Relaxed structures from a DFT study of O at the asymmetric 60° grain boundary (-9 3 4)/(-5 -1 20) in C11b MoSi2

They can include metastable forms and reference structures, such as a clean host or a free molecule. Learned potentials proposed many of the starting structures, and made any amorphous part.

The guest in the perfect crystal (Mo96OSi192), relaxed in r2SCAN:
289
Lattice="16.3259 0 0 6.2792 15.6866 0 -6.9071 6.6368 15.0217" pbc="T T T"
Mo 3.138 7.841 0.002
Si 8.166 1.284 0.103
Si 11.302 9.129 0.104
Si 19.472 10.452 0.21
Mo 6.32 15.574 0.192
Mo 8.166 3.895 0.312
Mo 11.303 11.741 0.314
Si 16.357 2.692 0.369
Si 16.327 5.201 0.423
Si 19.475 13.017 0.419
Si 8.164 6.507 0.524
Si 11.304 14.352 0.529
Mo 16.327 7.794 0.628
Mo 19.494 15.649 0.615
Si 5.023 1.23 0.733
Si 8.165 9.071 0.733
Si 16.329 10.409 0.836
Si 13.188 2.578 0.88
Mo 5.028 3.85 0.945
Si 13.187 5.138 1.045
Mo 8.175 11.673 0.953
Si 16.331 12.976 1.039
Si 5.026 6.46 1.153
Si 8.178 14.27 1.18
Mo 16.337 15.588 1.248
Mo 13.189 7.745 1.252
Si 1.898 1.191 1.383
Si 5.024 9.022 1.36
Si 10.051 2.513 1.461
Si 13.188 10.358 1.462
Mo 1.904 3.823 1.595
Mo 5.019 11.622 1.582
Si 10.049 5.08 1.667
Si 13.188 12.925 1.667
Si 1.889 6.419 1.785
Si 5.024 14.219 1.809
Mo 10.051 7.691 1.878
Mo 13.191 15.537 1.876
Si 15.067 1.141 2.011
Si 18.211 8.979 1.984
Si 6.91 2.463 2.088
Si 10.051 10.3 2.091
Mo 15.062 3.772 2.226
Mo 18.211 11.591 2.191
Si 6.913 5.031 2.297
Si 10.053 12.868 2.302
Si 15.07 6.369 2.411
Si 18.214 14.201 2.405
Mo 6.91 7.639 2.505
Mo 10.056 15.485 2.508
Si 15.071 8.931 2.609
Si 18.214 16.766 2.608
Si 3.776 2.415 2.728
Si 6.909 10.248 2.719
Mo 11.931 3.7 2.822
Mo 15.072 11.541 2.815
Si 3.78 4.99 2.936
Si 6.911 12.808 2.937
Si 11.932 6.311 3.029
Si 15.074 14.153 3.024
Mo 3.77 7.595 3.136
Si 11.933 8.878 3.233
Mo 6.914 15.446 3.165
Si 15.074 16.72 3.231
Si 3.767 10.201 3.345
Si 0.633 2.369 3.365
Mo 8.795 3.645 3.44
Mo 11.935 11.488 3.443
Si 0.632 4.945 3.57
Si 3.766 12.767 3.556
Si 8.794 6.258 3.652
Si 11.936 14.102 3.653
Mo 0.628 7.549 3.762
Mo 3.763 15.384 3.763
Si 8.793 8.825 3.859
Si 11.936 16.67 3.86
Si 13.813 2.314 3.981
Si 16.955 10.157 3.967
Mo 5.655 3.596 4.07
Mo 8.796 11.436 4.073
Si 13.809 4.89 4.19
Si 16.955 12.723 4.171
Si 5.656 6.21 4.282
Si 8.795 14.052 4.282
Mo 13.814 7.497 4.386
Mo 16.955 15.335 4.379
Si 5.653 8.776 4.487
Si 8.792 16.621 4.494
Si 10.677 2.261 4.59
Si 13.817 10.107 4.59
Mo 2.516 3.551 4.703
Mo 5.65 11.386 4.701
Si 10.674 4.831 4.8
Si 13.817 12.674 4.795
Si 2.514 6.163 4.912
Si 5.65 14.002 4.91
Mo 10.677 7.443 5.007
Mo 13.817 15.285 5.004
Si 2.511 8.728 5.115
Si 5.652 16.571 5.12
Si 10.678 10.055 5.215
Si 13.817 17.897 5.214
Mo -0.63 3.501 5.331
Mo 2.509 11.337 5.323
Si 7.537 4.779 5.421
Si 10.677 12.624 5.421
Si -0.629 6.113 5.539
Si 2.51 13.95 5.533
Mo 7.535 7.392 5.626
Mo 10.677 15.237 5.632
Si 15.697 8.679 5.74
Si 18.836 16.519 5.74
Si 7.536 10.005 5.841
Si 10.676 17.848 5.845
Mo 12.558 3.445 5.949
Mo 15.698 11.29 5.946
Si 7.535 12.574 6.049
Si 4.397 4.73 6.052
Si 12.558 6.06 6.158
Si 15.7 13.901 6.154
Mo 4.394 7.343 6.262
Mo 7.536 15.187 6.267
Si 12.56 8.628 6.361
Si 15.699 16.467 6.359
Si 4.392 9.955 6.47
Si 7.535 17.8 6.476
Mo 9.421 3.392 6.565
Mo 12.561 11.241 6.569
Si 1.254 4.682 6.682
Si 4.392 12.524 6.675
Si 9.42 6.008 6.778
Si 12.562 13.854 6.777
Mo 1.254 7.294 6.89
Mo 4.392 15.137 6.887
Si 9.417 8.578 6.981
Si 12.56 16.419 6.984
Si 1.253 9.905 7.097
Si 4.394 17.749 7.1
Mo 6.277 3.342 7.192
Mo 9.421 11.194 7.192
Si -1.887 4.631 7.308
Si 1.253 12.472 7.301
Si 6.277 5.958 7.405
Si 9.42 13.806 7.403
Mo -1.885 7.243 7.515
Mo 1.255 15.084 7.51
Si 6.278 8.527 7.607
Si 9.418 16.371 7.614
Si 14.442 9.855 7.721
Si 17.582 17.692 7.718
Mo 6.274 11.143 7.82
Mo 9.417 18.981 7.825
Si 11.302 4.574 7.92
Si 14.444 12.424 7.923
Si 3.136 5.907 8.034
Si 6.275 13.757 8.031
Mo 11.307 7.191 8.132
Mo 14.442 15.032 8.133
Si 3.135 8.476 8.24
Si 6.276 16.322 8.242
Si 11.305 9.809 8.333
Si 14.442 17.641 8.341
Mo 3.134 11.089 8.449
Si 8.159 4.515 8.534
Si 11.308 12.384 8.537
Mo 6.277 18.934 8.455
Si -0.003 5.858 8.665
Mo 8.156 7.155 8.731
Si 3.134 13.703 8.659
Mo 11.303 14.988 8.758
Si -0.004 8.425 8.869
Si 3.136 16.269 8.868
Si 8.158 9.763 8.95
Si 11.301 17.593 8.968
Mo -0.003 11.037 9.077
Mo 3.137 18.882 9.079
Si 5.018 4.474 9.171
Si 8.158 12.339 9.16
Si -3.143 5.807 9.283
Si -0.002 13.648 9.285
Mo 5.015 7.089 9.385
Mo 8.161 14.941 9.388
Si 13.181 8.372 9.492
Si 16.324 16.212 9.489
Si 5.015 9.708 9.586
Si 8.162 17.549 9.6
Mo 13.186 10.991 9.698
Mo 16.33 18.815 9.683
Si 1.882 4.428 9.807
Si 5.01 12.284 9.794
Si 10.046 5.729 9.875
Si 13.186 13.601 9.909
Mo 1.88 7.041 10.018
Mo 5.019 14.889 10.014
Si 10.049 8.336 10.091
Si 13.185 16.163 10.114
Si 1.881 9.653 10.225
Si 5.02 17.499 10.227
Mo 10.054 10.967 10.299
Mo 13.175 18.765 10.311
Si 1.878 12.222 10.429
Si 5.017 20.065 10.437
Si 6.893 5.678 10.503
Si 10.048 13.56 10.529
Mo -1.267 6.991 10.646
Mo 1.882 14.83 10.64
Si 6.892 8.285 10.719
Si 10.047 16.12 10.742
Si -1.259 9.603 10.852
Mo 6.886 10.917 10.93
Si 1.877 17.441 10.852
Mo 10.047 18.731 10.954
Si -1.258 12.169 11.058
Si 1.873 20.006 11.055
Si 3.767 5.656 11.158
Si 6.902 13.511 11.156
Mo 11.901 6.95 11.281
Mo -1.257 14.777 11.266
Si 3.768 8.22 11.367
Si 11.929 9.574 11.437
Si 6.905 16.072 11.37
Si 15.069 17.388 11.469
Mo 3.763 10.84 11.576
Mo 6.905 18.682 11.582
Mo 8.75 6.808 11.687
Si 11.93 12.127 11.681
Si 15.064 19.953 11.656
Si 0.625 5.607 11.792
Si 3.765 13.451 11.788
Mo 11.928 14.73 11.892
Si 0.625 8.172 11.997
Si 8.76 9.605 11.959
Si 3.765 16.017 11.997
Si 11.936 17.341 12.099
Mo 0.625 10.784 12.206
Mo 3.763 18.631 12.208
Si 8.79 12.091 12.307
Si 11.938 19.906 12.302
Si -2.528 5.557 12.421
Si 0.627 13.396 12.416
Mo 5.681 6.85 12.519
Mo 8.79 14.683 12.518
Si -2.522 8.122 12.625
Si 0.627 15.96 12.622
Si 5.635 9.473 12.69
Si 8.792 17.298 12.727
Mo -2.521 10.734 12.834
Mo 0.628 18.558 12.831
Si 5.65 12.027 12.933
Si 8.795 19.864 12.935
Si -2.511 13.347 13.042
Si 0.6 21.132 13.044
Mo 2.519 6.79 13.143
Mo 5.652 14.634 13.145
Si 10.784 8.165 13.234
Si 13.815 15.911 13.247
Si 2.513 9.401 13.353
Si 5.65 17.247 13.355
O 9.105 7.627 13.528
Mo 10.664 10.665 13.459
Mo 13.814 18.508 13.456
Si 2.513 11.968 13.561
Si 5.647 19.814 13.561
Si 10.677 13.303 13.668
Si 13.843 21.083 13.657
Mo -0.635 6.739 13.773
Mo 2.514 14.577 13.771
Si 7.425 8.111 13.903
Si 10.677 15.867 13.873
Si -0.629 9.35 13.982
Si 2.507 17.189 13.983
Mo 7.546 10.615 14.08
Mo 10.679 18.479 14.082
Si -0.628 11.917 14.187
Si 2.504 19.754 14.193
Si 7.534 13.254 14.294
Si 10.692 21.093 14.289
Mo -3.798 6.699 14.398
Mo -0.628 14.525 14.397
Si 4.406 7.972 14.497
Si 7.535 15.819 14.499
Si -3.751 9.316 14.648
Si -0.626 17.135 14.613
Mo 4.405 10.585 14.707
Mo 7.537 18.429 14.708
Si -3.766 11.874 14.817
Si -0.623 19.697 14.839
Si 4.397 13.198 14.919
Si 7.538 21.042 14.918

The guest in the perfect crystal (Mo96OSi192), relaxed in r2SCAN:
289
Lattice="16.3259 0 0 6.2792 15.6866 0 -6.9071 6.6368 15.0217" pbc="T T T"
O 2.798 1.623 0.025
Mo 19.464 7.876 0.003
Si 8.168 1.282 0.103
Si 11.304 9.119 0.103
Si 16.35 2.624 0.22
Si 19.465 10.471 0.212
Mo 8.163 3.896 0.317
Mo 11.318 11.708 0.321
Si 16.303 5.208 0.426
Si 19.468 13.028 0.416
Si 8.166 6.511 0.526
Si 11.304 14.308 0.501
Mo 16.318 7.813 0.629
Mo 19.473 15.638 0.624
Si 8.164 9.075 0.731
Si 5.133 1.2 0.803
Si 13.188 2.566 0.838
Si 16.325 10.412 0.839
Mo 8.16 11.673 0.943
Mo 5.047 3.886 0.96
Si 13.184 5.132 1.044
Si 16.326 12.975 1.043
Si 8.17 14.306 1.139
Si 5.04 6.483 1.167
Mo 13.186 7.743 1.255
Mo 16.331 15.586 1.253
Si 1.838 1.242 1.43
Si 5.027 9.039 1.361
Si 10.051 2.512 1.464
Si 13.189 10.348 1.465
Mo 1.84 3.904 1.639
Mo 5.025 11.641 1.566
Si 10.047 5.08 1.67
Si 13.189 12.913 1.668
Si 1.864 6.451 1.81
Si 5.03 14.251 1.776
Mo 10.047 7.688 1.881
Mo 13.206 15.521 1.889
Si 15.071 1.135 1.979
Si 18.206 8.994 1.99
Si 6.931 2.47 2.106
Si 10.048 10.297 2.088
Mo 15.063 3.755 2.198
Mo 18.21 11.596 2.194
Si 6.92 5.043 2.307
Si 10.049 12.861 2.292
Si 15.063 6.37 2.409
Si 18.214 14.204 2.401
Mo 6.911 7.648 2.51
Mo 10.056 15.474 2.496
Si 15.067 8.933 2.613
Si 18.213 16.77 2.607
Si 3.751 2.426 2.697
Si 6.909 10.254 2.718
Mo 11.929 3.697 2.819
Mo 15.072 11.539 2.821
Si 3.769 5.007 2.946
Si 6.912 12.821 2.915
Si 11.93 6.309 3.029
Si 15.083 14.146 3.034
Mo 3.77 7.612 3.141
Mo 6.906 15.431 3.133
Si 11.93 8.875 3.237
Si 15.076 16.716 3.237
Si 3.769 10.213 3.345
Si 0.614 2.387 3.363
Mo 8.794 3.646 3.447
Mo 11.932 11.484 3.447
Si 3.77 12.776 3.547
Si 0.613 4.962 3.572
Si 8.796 6.26 3.659
Si 11.936 14.094 3.653
Mo 16.945 7.559 3.773
Mo 3.769 15.387 3.755
Si 8.794 8.826 3.863
Si 11.928 16.669 3.857
Si 13.814 2.313 3.966
Si 16.952 10.162 3.973
Mo 5.651 3.599 4.068
Mo 8.792 11.436 4.07
Si 13.81 4.883 4.176
Si 16.956 12.724 4.176
Si 5.653 6.215 4.286
Si 8.788 14.048 4.274
Mo 13.811 7.495 4.389
Mo 16.956 15.335 4.383
Si 5.653 8.782 4.491
Si 8.793 16.62 4.483
Si 10.677 2.261 4.592
Si 13.813 10.105 4.596
Mo 2.509 3.554 4.705
Mo 5.653 11.391 4.697
Si 10.677 4.829 4.801
Si 13.813 12.671 4.799
Si 2.509 6.17 4.916
Si 5.653 14.002 4.903
Mo 10.674 7.441 5.011
Mo 13.815 15.284 5.009
Si 2.51 8.734 5.118
Si 5.649 16.568 5.114
Si 10.675 10.053 5.219
Si 13.814 17.896 5.218
Mo -0.633 3.499 5.328
Mo 2.512 11.342 5.324
Si 7.534 4.779 5.425
Si 10.674 12.621 5.422
Si -0.635 6.114 5.542
Si 2.514 13.951 5.53
Mo 7.535 7.392 5.636
Mo 10.674 15.235 5.627
Si 15.692 8.681 5.746
Si 18.839 16.518 5.736
Si 7.536 10.005 5.845
Si 10.672 17.85 5.842
Mo 12.558 3.444 5.947
Mo 15.696 11.289 5.951
Si 7.536 12.572 6.048
Si 4.394 4.732 6.052
Si 12.558 6.058 6.16
Si 15.697 13.9 6.157
Mo 4.395 7.345 6.264
Mo 7.536 15.185 6.257
Si 12.555 8.626 6.368
Si 15.698 16.467 6.362
Si 4.396 9.956 6.472
Si 7.536 17.798 6.468
Mo 9.417 3.393 6.571
Mo 12.557 11.238 6.576
Si 1.254 4.681 6.679
Si 4.395 12.522 6.676
Si 9.417 6.006 6.783
Si 12.557 13.85 6.781
Mo 1.252 7.295 6.891
Mo 4.396 15.133 6.883
Si 9.419 8.575 6.99
Si 12.556 16.418 6.985
Si 1.254 9.906 7.098
Si 4.396 17.744 7.094
Mo 6.277 3.344 7.196
Mo 9.418 11.188 7.199
Si -1.889 4.627 7.306
Si 1.254 12.471 7.302
Si 6.277 5.957 7.408
Si 9.418 13.8 7.405
Mo -1.887 7.241 7.518
Mo 1.255 15.082 7.509
Si 6.278 8.525 7.615
Si 9.417 16.368 7.61
Si 14.439 9.854 7.725
Si 17.581 17.693 7.718
Mo 6.279 11.137 7.824
Mo 9.418 18.981 7.825
Si 11.3 4.575 7.925
Si 14.438 12.421 7.929
Si 3.137 5.907 8.035
Si 6.28 13.748 8.031
Mo 11.3 7.191 8.138
Mo 14.44 15.032 8.135
Si 3.136 8.475 8.242
Si 6.279 16.315 8.236
Si 14.439 17.644 8.343
Si 11.3 9.803 8.35
Mo 6.279 18.927 8.447
Mo 3.138 11.086 8.451
Si 8.161 4.525 8.551
Si 11.3 12.371 8.553
Si 0.001 5.853 8.657
Si 3.139 13.697 8.658
Mo 8.159 7.138 8.76
Mo 11.3 14.984 8.759
Si -0.004 8.422 8.87
Si 3.138 16.262 8.862
Si 8.16 9.752 8.97
Si 11.3 17.595 8.97
Mo -0.003 11.035 9.078
Mo 3.139 18.873 9.069
Si 5.018 4.476 9.176
Si 8.161 12.321 9.177
Si -3.142 5.799 9.288
Si 0 13.649 9.281
Mo 5.019 7.09 9.388
Mo 8.162 14.932 9.386
Si 13.18 8.373 9.495
Si 16.324 16.213 9.486
Si 5.02 9.702 9.598
Si 8.163 17.544 9.594
Mo 13.184 10.988 9.707
Mo 16.323 18.824 9.695
Si 1.881 4.425 9.805
Si 5.019 12.269 9.802
Si 10.042 5.748 9.907
Si 13.183 13.601 9.908
Mo 1.88 7.039 10.017
Mo 5.023 14.877 10.009
Si 10.043 8.321 10.112
Si 13.183 16.167 10.113
Si 1.882 9.651 10.226
Si 5.025 17.484 10.217
Mo 10.043 10.937 10.328
Mo 13.182 18.776 10.322
Si 1.881 12.217 10.432
Si 5.025 20.052 10.424
Si 6.894 5.699 10.527
Si 10.043 13.553 10.533
Mo -1.257 6.979 10.639
Mo 1.881 14.825 10.635
Si 6.9 8.27 10.74
Si 10.043 16.119 10.74
Si -1.256 9.596 10.848
Si 1.883 17.431 10.844
Mo 6.902 10.886 10.951
Si -1.248 12.177 11.042
Mo 10.045 18.729 10.951
Si 1.882 19.993 11.047
Si 3.765 5.655 11.163
Si 6.901 13.499 11.158
Mo 11.916 6.94 11.256
Mo 15.067 14.781 11.263
Si 3.764 8.222 11.371
Si 6.905 16.064 11.365
Si 11.925 9.544 11.491
Si 15.066 17.388 11.469
Mo 3.765 10.833 11.58
Mo 6.91 18.674 11.575
Si 11.923 12.132 11.671
Si 15.067 19.952 11.676
Si 0.626 5.598 11.79
Si 3.767 13.444 11.788
Mo 8.771 6.874 11.877
Mo 11.928 14.739 11.891
Si 0.627 8.171 12
Si 3.769 16.005 11.989
Si 8.766 9.511 12.088
Si 11.928 17.348 12.099
Mo 0.622 10.785 12.207
Mo 3.781 18.591 12.179
Si 8.774 12.083 12.301
Si 11.929 19.912 12.306
Si -2.51 5.498 12.407
Si 0.629 13.397 12.414
Mo 5.649 6.837 12.517
Mo 8.786 14.688 12.515
Si -2.491 8.079 12.585
Si 0.627 15.958 12.616
Si 5.649 9.45 12.729
Si 8.789 17.296 12.726
Mo -2.509 10.738 12.825
Mo 0.612 18.547 12.816
Si 5.65 12.017 12.935
Si 8.791 19.861 12.933
Si -2.506 13.363 13.031
Si 0.643 21.144 13.028
Mo 2.511 6.789 13.145
Mo 5.652 14.625 13.142
Si 10.562 8.049 13.172
Si 13.814 15.924 13.244
Si 2.51 9.4 13.356
Mo 10.649 10.726 13.444
Si 5.652 17.232 13.351
Mo 13.811 18.526 13.454
Si 2.511 11.965 13.56
Si 5.656 19.793 13.556
Si 10.654 13.323 13.659
Si 13.811 21.135 13.661
Mo -0.615 6.738 13.779
Mo 2.511 14.572 13.769
Si 7.537 8.022 13.874
Si 10.668 15.879 13.872
Si -0.642 9.343 13.99
Si 2.514 17.175 13.974
Mo 7.536 10.637 14.083
Mo 10.674 18.482 14.082
Si -0.616 11.928 14.188
Si 2.514 19.686 14.175
Mo -3.731 6.453 14.317
Si 7.53 13.252 14.294
Si 10.676 21.091 14.293
Mo -0.63 14.534 14.397
Si 4.397 7.971 14.499
Si 7.531 15.817 14.499
Si -3.751 9.755 14.615
Si -0.627 17.138 14.604
Mo 4.395 10.583 14.71
Mo 7.538 18.425 14.708
Si -0.627 19.701 14.807
Si -3.795 12.036 14.867
Si 4.395 13.194 14.919
Si 7.539 21.033 14.92
Mo -0.624 22.313 15.01

The guest in the perfect crystal (Mo96OSi192), relaxed in r2SCAN:
289
Lattice="16.3259 0 0 6.2792 15.6866 0 -6.9071 6.6368 15.0217" pbc="T T T"
Mo 3.147 7.85 0.01
Si 8.169 1.286 0.107
Si 11.302 9.135 0.113
Si 16.312 2.629 0.197
Si 19.47 10.457 0.218
Mo 8.164 3.899 0.319
Mo 11.307 11.742 0.321
Si 16.331 5.209 0.445
Si 19.473 13.023 0.414
Si 8.166 6.511 0.529
Si 11.318 14.348 0.534
Mo 16.332 7.815 0.641
Mo 19.467 15.634 0.633
Si 5.032 1.231 0.737
Si 8.166 9.077 0.736
Si 16.33 10.415 0.845
Si 13.176 2.59 0.863
Mo 5.03 3.848 0.947
Mo 8.168 11.687 0.947
Si 16.332 12.979 1.047
Si 13.174 5.165 1.071
Si 5.031 6.463 1.158
Si 8.172 14.296 1.154
Mo 13.181 7.762 1.272
Mo 16.331 15.59 1.255
Si 1.885 1.185 1.357
Si 5.03 9.029 1.363
Si 10.05 2.516 1.465
Si 13.188 10.365 1.472
Mo 1.886 3.802 1.568
Mo 5.027 11.638 1.57
Si 10.046 5.085 1.676
Si 13.191 12.926 1.676
Si 1.888 6.418 1.786
Si 5.023 14.251 1.774
Mo 10.047 7.697 1.889
Mo 13.192 15.538 1.883
Si 15.075 1.136 1.983
Si 18.215 8.985 1.991
Si 6.913 2.463 2.092
Si 10.049 10.308 2.096
Mo 15.07 3.757 2.205
Mo 18.214 11.593 2.197
Si 6.912 5.032 2.301
Si 10.049 12.873 2.299
Si 15.071 6.372 2.416
Si 18.215 14.205 2.403
Mo 6.91 7.644 2.511
Mo 10.051 15.486 2.509
Si 15.071 8.937 2.618
Si 18.21 16.771 2.614
Si 3.77 2.412 2.718
Si 6.91 10.256 2.719
Mo 11.929 3.702 2.828
Mo 15.073 11.545 2.824
Si 3.769 4.982 2.925
Si 6.909 12.824 2.922
Si 11.926 6.317 3.042
Si 15.075 14.154 3.03
Mo 3.771 7.595 3.136
Mo 6.909 15.438 3.127
Si 11.928 8.884 3.246
Si 15.074 16.721 3.236
Si 0.629 2.367 3.342
Si 3.771 10.207 3.345
Mo 8.793 3.647 3.447
Mo 11.931 11.492 3.451
Si 3.771 12.774 3.548
Si 0.629 4.935 3.552
Si 8.793 6.26 3.66
Si 11.933 14.103 3.657
Mo 0.63 7.548 3.764
Mo 3.771 15.387 3.757
Si 8.791 8.829 3.867
Si 11.933 16.67 3.862
Si 13.818 2.314 3.968
Si 16.957 10.159 3.972
Mo 5.653 3.596 4.071
Mo 8.792 11.44 4.076
Si 13.815 4.884 4.179
Si 16.957 12.724 4.176
Si 5.653 6.209 4.283
Si 8.792 14.053 4.281
Mo 13.814 7.497 4.391
Mo 16.957 15.335 4.383
Si 5.654 8.777 4.49
Si 8.792 16.62 4.485
Si 10.678 2.26 4.594
Si 13.816 10.108 4.598
Mo 2.512 3.546 4.696
Mo 5.654 11.39 4.699
Si 10.673 4.83 4.806
Si 13.816 12.674 4.802
Si 2.513 6.16 4.908
Si 5.653 14.003 4.905
Mo 10.674 7.444 5.017
Mo 13.816 15.284 5.009
Si 2.513 8.728 5.115
Si 5.653 16.571 5.11
Si 10.675 10.057 5.225
Si 13.817 17.896 5.218
Mo -0.626 3.497 5.325
Mo 2.514 11.34 5.324
Si 7.536 4.777 5.425
Si 10.674 12.624 5.429
Si -0.628 6.11 5.535
Si 2.516 13.951 5.531
Mo 7.535 7.393 5.637
Mo 10.675 15.235 5.635
Si 15.697 8.678 5.742
Si 18.841 16.518 5.736
Si 7.536 10.006 5.85
Si 10.674 17.846 5.843
Mo 12.562 3.443 5.947
Mo 15.699 11.289 5.951
Si 4.396 4.727 6.051
Si 7.536 12.574 6.053
Si 12.563 6.056 6.157
Si 15.7 13.899 6.158
Mo 4.395 7.341 6.26
Mo 7.536 15.186 6.259
Si 12.558 8.625 6.37
Si 15.7 16.465 6.362
Si 4.396 9.955 6.47
Si 7.535 17.798 6.47
Mo 9.421 3.389 6.569
Mo 12.559 11.238 6.578
Si 1.254 4.679 6.676
Si 4.397 12.523 6.677
Si 9.419 6.002 6.788
Si 12.562 13.852 6.781
Mo 1.255 7.292 6.888
Mo 4.397 15.135 6.885
Si 9.416 8.575 6.994
Si 12.56 16.416 6.986
Si 1.256 9.905 7.098
Si 4.398 17.747 7.094
Mo 6.279 3.34 7.195
Mo 9.42 11.191 7.207
Si -1.883 4.628 7.305
Si 1.255 12.471 7.302
Si 6.278 5.95 7.407
Si 9.419 13.804 7.408
Mo -1.884 7.241 7.517
Mo 1.259 15.08 7.509
Si 6.278 8.524 7.612
Si 9.419 16.37 7.613
Si 14.443 9.854 7.726
Si 17.587 17.686 7.717
Mo 6.278 11.14 7.828
Mo 9.417 18.978 7.822
Si 11.307 4.568 7.924
Si 14.443 12.42 7.932
Si 3.13 5.902 8.027
Si 6.278 13.756 8.034
Mo 11.305 7.181 8.139
Mo 14.443 15.027 8.135
Si 3.136 8.472 8.24
Si 6.279 16.322 8.24
Si 11.306 9.799 8.348
Si 14.445 17.634 8.344
Si 8.164 4.509 8.547
Mo 3.137 11.089 8.45
Si 11.314 12.38 8.542
Mo 6.281 18.932 8.451
Si 0.001 5.857 8.663
Si 3.137 13.702 8.658
Mo 8.152 7.142 8.755
Mo 11.302 14.984 8.763
Si 0 8.424 8.871
Si 3.14 16.267 8.865
Si 8.161 9.747 8.991
Si 11.302 17.59 8.969
Mo 0.001 11.036 9.08
Mo 3.145 18.876 9.075
Si 5.023 4.468 9.176
Si 8.158 12.334 9.171
Si -3.138 5.801 9.289
Si 0.002 13.646 9.288
Mo 5.007 7.077 9.377
Mo 8.164 14.942 9.391
Si 13.188 8.373 9.499
Si 16.33 16.208 9.489
Si 5.002 9.714 9.588
Si 8.163 17.55 9.599
Mo 13.184 10.988 9.707
Mo 16.342 18.794 9.679
Si 1.885 4.428 9.806
Si 5.01 12.286 9.801
Si 10.051 5.701 9.907
Si 13.19 13.599 9.914
Mo 1.884 7.04 10.016
Mo 5.021 14.89 10.015
Si 10.069 8.282 10.084
Si 13.188 16.161 10.116
Si 1.885 9.652 10.229
Si 5.025 17.499 10.226
Mo 10.053 10.941 10.324
Mo 13.173 18.75 10.316
Si 1.886 12.22 10.435
Si 5.027 20.064 10.433
Si 6.925 5.66 10.527
Si 10.055 13.566 10.531
Mo -1.253 6.991 10.645
Mo 1.887 14.828 10.642
Si 6.8 8.251 10.673
Si 10.049 16.126 10.744
Si -1.255 9.602 10.856
Mo 6.884 10.928 10.945
Si 1.888 17.435 10.851
Mo 10.047 18.729 10.953
Si -1.253 12.168 11.06
Si 1.892 19.996 11.056
Si 3.768 5.651 11.161
Si 6.889 13.526 11.159
Mo -4.381 6.941 11.28
Mo -1.254 14.775 11.269
Si 3.773 8.224 11.373
Si 6.903 16.082 11.372
Si 11.92 9.545 11.489
Si 15.076 17.377 11.474
Mo 3.772 10.839 11.583
Mo 6.909 18.685 11.582
Si 11.946 12.131 11.688
Si 15.075 19.889 11.676
Si 0.632 5.608 11.793
Mo 8.829 6.656 11.816
Si 3.765 13.455 11.794
Mo 11.932 14.736 11.896
Si 0.632 8.174 11.999
Si 3.767 16.02 11.999
Si 8.809 9.957 12.112
Si 11.935 17.341 12.104
Mo 0.631 10.785 12.21
Mo 3.774 18.628 12.208
Si 11.935 19.904 12.307
Si -2.505 5.549 12.42
Si 8.765 12.238 12.368
Si 0.631 13.396 12.419
Mo 5.658 6.829 12.51
Mo 8.792 14.715 12.525
Si -2.503 8.121 12.625
O 8.457 8.463 12.551
Si 0.633 15.958 12.625
Si 5.679 9.463 12.742
Si 8.794 17.311 12.734
Mo -2.508 10.736 12.839
Mo 0.646 18.548 12.842
Si 5.631 12.047 12.947
Si 8.796 19.867 12.937
Si -2.505 13.351 13.047
Si 0.632 21.148 13.023
Mo 2.522 6.791 13.146
Mo 5.646 14.652 13.151
Si 10.789 8.041 13.327
Si 13.819 15.915 13.252
Si 2.516 9.405 13.359
Si 5.653 17.252 13.361
Mo 10.702 10.726 13.482
Mo 13.814 18.513 13.465
Si 2.512 11.971 13.566
Si 5.655 19.814 13.565
Si 10.694 13.322 13.688
Si 13.824 21.146 13.66
Mo -0.62 6.739 13.775
Mo 2.514 14.582 13.777
Si 10.68 15.878 13.883
Si 7.491 8.082 13.953
Si -0.621 9.351 13.985
Si 2.518 17.188 13.986
Mo 10.68 18.481 14.088
Mo 7.494 10.743 14.161
Si -0.624 11.919 14.192
Si 2.517 19.753 14.19
Si 7.518 13.29 14.332
Si 10.685 21.091 14.297
Mo -3.745 6.673 14.411
Mo -0.625 14.528 14.403
Si 4.399 7.975 14.501
Si 7.534 15.834 14.512
Si -3.74 9.309 14.628
Si -0.623 17.136 14.609
Mo 4.391 10.594 14.72
Mo 7.539 18.436 14.716
Si -3.751 11.882 14.829
Si -0.622 19.701 14.813
Si 4.391 13.209 14.93
Si 7.542 21.043 14.923
Mo -0.615 22.313 15.018
